First-principles data

PbSiP2 (#156), at 8 GPa
functional: DFT (LDA)
remark: without LO-TO splitting
highest optical phonon frequency at Γ: 526 cm^-1

GaIn2Sb3 (#156)
functional: PET-OMAD-S (machine-learned potential)
remark: without LO-TO splitting
highest optical phonon frequency at Γ: 201 cm^-1

ZrHfS2Se2 (#6), +2.4% uniaxial strain along [010]
functional: PBE+D3(BJ)
remark: without LO-TO splitting
highest optical phonon frequency at Γ: 300 cm^-1

Sn2Ge2Se3Te3 (#8)
functional: PET-OMat-S (machine-learned potential)
remark: without LO-TO splitting
highest optical phonon frequency at Γ: 198 cm^-1

Cs2K3AgO2Te (P-4m2)
functional: MACE-MPA-0 (machine-learned potential)
remark: without LO-TO splitting
highest optical phonon frequency at Γ: 503 cm^-1

PdPtCs4 (#166)
functional: DFT-PBEsol
remark: without LO-TO splitting
highest optical phonon frequency at Γ: 61 cm^-1

ThPtSn (F-43m)
functional: DFT-PBEsol
remark: without LO-TO splitting
highest optical phonon frequency at Γ: 143 cm^-1

ZnHg2S2Se (#156), -1% uniaxial strain along [1-100]
functional: PET-OMat-S (machine-learned potential)
remark: without LO-TO splitting
highest optical phonon frequency at Γ: 272 cm^-1